Calculated properties

- monoclinic TiGe2O6 in C2/c: DFT-r2SCAN E_form -2.27 eV atom⁻¹
- rhombohedral tungsten ditelluride (WTe2) in R-3m: r2SCAN+rVV10 E_form -0.08 eV atom⁻¹; vs observed: WTe2 (Pmn21): formation enthalpy -38 kJ/mol (single crystal, 298.15 K, fluorine combustion calorimetry)
- cubic perovskite strontium metasilicate: DFT-r2SCAN E_form -2.99 eV atom⁻¹; vs observed: SrSiO3 (C2/c): formation enthalpy -371.2 kcal/mol (single crystal, 298 K)
- In2Al3Sb5 in I-4m2: r2SCAN+rVV10 E_form -0.22 eV atom⁻¹